Simulation summary

pristine W(110), H2 adsorbed on a full inhibitor layer of bis(dimethylamino)dimethylsilane (bound by SiMe2(NMe2)2 → SiC4H12N* + C2H6N*; 1.3 per nm²), slab cell with a surface area of 1.48 nm² by transition-state theory on r2SCAN+rVV10 (remark: this method missed its lab check on layers' densities and losses) -> log10 of the desorption prefactor of the molecularly adsorbed species in s⁻¹ at 250 °C 11.7, common logarithm of k_des in s⁻¹ for the molecularly adsorbed species leaving intact at 150 °C 12.2, common logarithm of k_des in s⁻¹ for the molecularly adsorbed species leaving intact at 250 °C 12.1, common logarithm of k_des in s⁻¹ for the molecularly adsorbed species leaving intact at 350 °C 12.0, common logarithm of k_des in s⁻¹ for the molecularly adsorbed species leaving intact at 450 °C 11.9